Calculated properties

[vdW-DF3-opt2] CsRbSrSn2S4 (Cm) (remark: doubtful: it includes the strain energy of another functional's geometry): alloy formation enthalpy from the C2/m parent compounds Cs2SrSn2S4 and Rb2SrSn2S4 = 2.173 meV/atom